Calculated properties

Co₅Cr (Cmmm, no. 65) | PBEsol (remark: doubtful) | formation energy 0.04 eV/atom
MoK₂O₂S₂ (C2/c, no. 15) | PBEsol | formation energy -1.55 eV/atom
MoPAs (Cmc2₁, no. 36) | MACE-MPA-0 (machine-learned potential) | formation energy -0.38 eV/atom
Ta3W6NbCo2 (Immm) | r2SCAN | formation energy 0.04 eV/atom
Cu₂NiRh (Fm3̄m, no. 225) | PET-OMat-S (machine-learned potential) | formation energy 0.14 eV/atom
Ga₇N₅As₂ (R3m, no. 160) | PBEsol | formation energy -0.30 eV/atom
In₄C₂SSe (I4̄, no. 82) | PBEsol | formation energy 0.18 eV/atom
RuIrMn₂Y₂Ge₄ (C222, no. 21) | r2SCAN | formation energy -0.73 eV/atom